Simulation summary

At the ωB97X-D3(BJ) level, an intermediate of the gas-phase reaction Hf(CH3O)3Cp + SiH(OSiH3)3 → HfH(CH3O)2Cp + Si(OCH3)(OSiH3)3 (singlet, with both the old and the new bonds; second reactant: a molecular model of a hydride; surface modeled: silica) shows an entropy relative to the separated reactants at 298 K and 1 bar of -232.4 J/(mol K), a d(Hf–Si) of the additional bond between the reactants of 3.09 Å, a Hf-Si MBO (additional reactant–reactant bond) of 0.14 and a sum of Hirshfeld atomic charges Σq over the fragment from reactant 1 of 0.25 e.
At the r2SCAN level, diffusion of the pair of substitutional S and a vacancy on Al sites along the Σ5 (310)[001] symmetric tilt grain boundary in θ-CuAl2 (remark: not checked against measurements) shows a diffusion barrier along [001] of 1.51 eV.
At the r2SCAN+rVV10 level, a shorted MIM capacitor with a wurtzite Al0.67Sc0.33N(0001) dielectric and Pt(111) electrodes (t = 8 cation planes, chain-ordered alloy with zigzag chains of the less abundant cation, fcc Pt lattice-matched to the film by strain, abrupt single-domain model, 1 ML W replacing the outermost electrode plane at the top interface, P toward the top interface) (remark: not checked against measurements; an electrode reconstructed) shows a normal component of the electric field within the film (negative if directed against the polarisation) of -1.6 MV/cm.
At the DD-r2SCAN + one-dimensional multiphonon theory with HSE06 coupling level, the B-Fe pair (B_Ga–Fe_Ga) in gallium nitride (total magnetic moment 4 μB for q = +1 and 5 μB for q = 0) (remark: may be a broken-symmetry spin state; from an extrapolated curve; such values missed their lab check badly, and real capture can be far faster) shows a direct multiphonon hole capture cross-section at room temperature, charge state 0 of 2.2e-15 cm².
According to HSE06, interstitial O near the SiO2/Al0.25Ga0.75N interfaces on both polar faces (0.4 Å into the amorphous SiO2 from interface 2, the N face, (000-1), of Al0.25Ga0.75N against SiO2, bonded to 1 N + 1 Si at charge +1, bonded to 1 Al + 1 Ga + 1 Si at charge -2) (remark: one site in one model; a metastable level; not converged with the cell's size; this method missed its lab check; includes rebonding) has a position of the vertical -1 → -2 level above the top of the valence band of Al0.25Ga0.75N of 4.47 eV, an energy gained by relaxing the defect in charge state -2 from the geometry of charge state -1 of 1.88 eV, a position of the vertical -2 → -1 level above the top of the valence band of Al0.25Ga0.75N of 1.21 eV, an energy gained by relaxing the defect in charge state -1 from the geometry of charge state -2 of 1.39 eV and a mass-weighted structural difference between the equilibrium geometries in charge states -1 and -2 of 21.4 amu^½ Å.
At the RPBE level, Sn_Al at the Σ3 (111)[1-10] STGB in CsCl-type RhAl (area per solute atom of 0.61 nm²) (remark: not checked against measurements; the fracture surfaces are metastable) shows a Rice-Wang strengthening energy per solute atom (positive = strengthening, negative = embrittling), solute in its most stable site on either fracture surface of -2.02 eV.
According to transition-state theory on r2SCAN+rVV10, a lone Co adatom on the Si-alloyed Al(111) surface, with Si in 25% of top-layer sites (remark: not checked against measurements; the adatom is metastable, as it's lower once it enters or rearranges the surface; it's partly embedded in the top layer; the added element's arrangement is assumed; the prefactor is assumed, and may be tenfold off; only a scale, as the barrier is under 3 kT) has an atomic exchange rate per path, adatom with surface atom, at 25 °C of 1.4e+12 s⁻¹, an atomic exchange rate per path, adatom with surface atom, at 100 °C of 2.4e+12 s⁻¹, an atomic exchange rate per path, adatom with surface atom, at 250 °C of 4.7e+12 s⁻¹ and an atomic exchange rate per path, adatom with surface atom, at 400 °C of 7.3e+12 s⁻¹.
According to HSE06, O-deficient site (V_O) with added N close to the a-HfO2/a-SiO2 interface (z = 1.5 Å into amorphous SiO2, with z = 0 at interface 1) (remark: one site in one model; not checked against measurements) has a passivation reaction energy at the midgap Fermi level of amorphous HfO2, chemical potential set by N2 molecules (negative if exothermic) of -0.39 eV and a ΔE_pass for NH3 → passivated defect + 3/2 H2, E_F at midgap of a-HfO2 (negative = exothermic) of 0.72 eV.